Simulation summary

Task: estimate the DFT-PBEsol result for the (100) surface of FeBiI (Pmn21) (9.3 Å film).
Answer: vacuum work function 4.16 eV

Task: estimate the DFT-PBE result for TiGeO4 (Cmmm).
Answer: calculated band gap 1.11 eV